Calculated properties

We ran r2SCAN on Ba6PdPt [P-31c, trigonal] and found that its shear modulus μ is 7.8 GPa, its Young's modulus E is 19.7 GPa, its Poisson's ratio is 0.26, its calculated density is 4.66 g cm⁻³, its incompressibility K is 13.9 GPa and its universal anisotropic index is 0.17.